DFT results

Task: estimate the optB88-vdW//rev-vdW-DF2 result for the reaction Nb(CH₂)* → Nb* + CH₂* on Si-terminated NbSi₂(101̄2) (remark: the same calculation in rev-vdW-DF2 missed its lab check).
Answer: activation barrier from the adsorbed reactant 0.74 eV

Q: What does optB88-vdW//rev-vdW-DF2 give for the reaction Co(iPr-amd)* → Co(CH3CH(CH2)NC(CH3)NCH(CH3)CH3)* + H* on Al/Co-terminated CoAl(110) (iPr-amd: N,N'-diisopropylacetamidinate) (remark: the same calculation in rev-vdW-DF2 missed its lab check; the program warned about an electronic state)?
A: The activation barrier from the adsorbed reactant is 0.90 eV.

Task: estimate the RPBE//rev-vdW-DF2 result for CH₃NC(CH₃)NC* dissociation to CH₂NC(CH₃)NC* + H* at the (111) surface of nickel.
Answer: activation barrier from the adsorbed reactant 1.03 eV

Task: estimate the rev-vdW-DF2 result for Mo(CO)₆* dissociation into Mo(CO)₅* and CO* on O-precovered Mo(110) (11.4 O/nm²) (lateral cell area: 1.75 nm²) (remark: this method missed its lab check on clean surfaces' barriers; the layer rearranges into a higher form than its reference, and a lower one may exist; the layer has a lower arrangement that the search missed).
Answer: activation barrier from the adsorbed reactant 0.54 eV